Simulation summary

At the r2SCAN meta-GGA level, LaPd4In8 (I4/mmm) shows an interband ε2 (0.5 eV) of 62, an interband ε2 (0.75 eV) of 42, an interband ε2 (1 eV) of 37, an interband ε2 (1.25 eV) of 33, an interband ε2 (1.5 eV) of 32 and an interband ε2 (2 eV) of 21.

At the r2SCAN meta-GGA level, Hf₆FeP₂ (P6̄2m) shows a mean Bader basin volume (Hf) of 16.2 Å³, a mean Bader basin volume (Fe) of 19.2 Å³ and a mean Bader basin volume (P) of 22.4 Å³.

At the r2SCAN meta-GGA level, CrAu₁₄Al (Amm2) shows a field gradient Vzz (Cr) of 0.63 ×10²¹ V/m², a field gradient's asymmetry (Cr) of 0.86, a quadrupole coupling size (Cr) of 2.29 MHz, a highest NQR line (Cr) of 1.28 MHz, a field gradient Vzz (Al) of 1.80 ×10²¹ V/m² and a field gradient's asymmetry (Al) of 0.56.

According to r2SCAN+rVV10, CeSb₂ (cerium diantimonide) (Cmce) has a mean Bader basin volume (Ce) of 22.2 Å³ and a mean Bader basin volume (Sb) of 32.8 Å³.

According to r2SCAN meta-GGA, MgIrZnSi (P6₃mc) has a colour CIELAB (L*) of 73, a colour CIELAB (a*) of 3, a colour CIELAB (b*) of -4 and a colour CIELAB (C*) of 5.

At the r2SCAN+U level, CsFe₂F₆ (Pnma) shows a largest spin moment within a sphere of 4.06 μB, a mean spin splitting in the top 1 eV of filled states of 0.000 eV, a mean spin splitting in the bottom 1 eV of empty states of 0.001 eV and a best other order less best altermagnet of 0.1 meV per magnetic atom.

At the r2SCAN+rVV10 level, NbVS₅ (P2₁/m) shows a log moment slope with log volume of 0.19 and a hydrostatic bulk modulus of 34.4 GPa.

According to r2SCAN meta-GGA, CeY₂Pb₇ (Cmmm) has an electrons per atom (filled shells, Pb 6s) of 1.6, a band centre from the Fermi level (filled shells, Pb 6s) of -8.53 eV, an electrons per atom (filled shells, Pb 6p) of 2.5 and a band centre from the Fermi level (filled shells, Pb 6p) of -2.39 eV.

At the r2SCAN+rVV10 level, Ba₂InTaS₆ (P2₁/c) shows a mean Bader basin volume (Ba) of 25.6 Å³, a mean Bader basin volume (In) of 14.7 Å³, a mean Bader basin volume (Ta) of 12.0 Å³ and a mean Bader basin volume (S) of 27.3 Å³.

At the r2SCAN meta-GGA level, EuRu₂Ge₂ (I4/mmm) shows a permittivity at 633 nm (ε1) of 4.6 and a permittivity at 633 nm (ε2) of 15.

At the r2SCAN meta-GGA level, Li₂CeMnS₄ (Imma) shows a formation energy of -1.59 eV per atom.

According to r2SCAN shifted to the HSE06 gap, NaPtRhO₄ (Imma) has an onset of direct absorption at 1 per μm of 2.93 eV, a theoretical onset above band gap of 0.09 eV, an onset of direct absorption at 10 per μm of 3.18 eV, a direct absorption at 589 nm of 0.00 per μm and an efficiency of an ideal solar cell 0.5 μm thick by direct absorption of 5.4 %.

At the r2SCAN meta-GGA level, TiNb₂In (P4/mmm) shows a reflectance (450 nm) of 57 %, a reflectance (550 nm) of 57 %, a reflectance (633 nm) of 58 % and a reflectance (650 nm) of 58 %.

According to r2SCAN+rVV10, C₁₅H₁₀CsNO₄ (P2₁) has a mean electron effective mass of 19.00 electron masses.

According to r2SCAN meta-GGA, MnNiCu₂ (I4̄m2) has a permittivity at 633 nm (ε1) of -2.7 and a permittivity at 633 nm (ε2) of 18.

At the r2SCAN+rVV10 level, Cs₂Ca₂US₆ (C2/m) shows a band centre from the valence band top (filled shells, S 3p) of -1.26 eV.